Compound  Symmetry  System  Method  Remark  Theoretical smallest direct gap [eV]
monoclinic Pt2Ge2TeSe  P21, #4  +2% [010] uniaxial strain  optB86b-vdW  doubtful: the gap is so narrow that the bands may be crossed or inverted  0.671